First-principles data

DFT (r2SCAN) run on Ca₂MnAlS₅ (Cmc2₁) finished: elastic constant (C44) = 21.1 GPa, elastic constant (C55) = 33.0 GPa, elastic constant (C66) = 31.7 GPa